With HSE06, we obtain for the (001) facet of Ge5Si (P2_1, No. 4) (H-passivated thin film, t = 11.8 Å) an ionization potential (IP) of 5.15 eV.
Calculations on the (11-20) facet of CsMgTlCl6 (P312, No. 149) (6.6 Å thick film) with r²SCAN yield an ionization potential (IP) of 7.44 eV.
Calculations on the (11-20) facet of K2Hg2AsSb (P3m1, No. 156) (7.0 Å thick film) with HSE06 yield an ionization potential (IP) of 4.25 eV.
With HISS, we obtain for the (100) facet of ordered InP0.4As0.6 (I-4m2, No. 119) (8.5 Å thick film) an ionization potential (IP) of 5.64 eV.
With PBEsol, we obtain for the (100) facet of Cs2GeI4 (I4/mmm, No. 139) (14.5 Å thick film) an ionization potential (IP) of 4.68 eV.
Calculations on the (010) facet of AgAlS2 (Pna2_1, No. 33) (7.9 Å thick film) with HISS yield an ionization potential (IP) of 7.19 eV.
With optPBE-vdW, we obtain for a neutral astatine vacancy defect (VAt) in a sheet of LaOAt (24-site supercell) (remark: doubtful) an ionization potential (IP) of 3.56 eV.
With EV93, we obtain for a freestanding sheet of NpSeO5 (P2_1/m, No. 11) (2 monolayers) (remark: doubtful: the result may owe much to the strain of another method's geometry) an ionization potential (IP) of 5.68 eV.
Calculations on the (010) facet of KHfO3 (C2/c, No. 15) (11.4 Å thick film) with HSE12s yield an ionization potential (IP) of 2.97 eV.
Calculations on a sheet of BiSBr (P21/m) (3 layers) with LDA yield an ionization potential (IP) of 6.87 eV.
With r²SCAN, we obtain for the (110) facet of ordered Sr0.8Ca0.2O (I4/m, No. 87) (16.9 Å thick film) an ionization potential (IP) of 3.52 eV.
Calculations on a freestanding sheet of HfSe2 (R-3m, No. 166) (2 monolayers) with HSE06+D3 yield an ionization potential (IP) of 6.08 eV.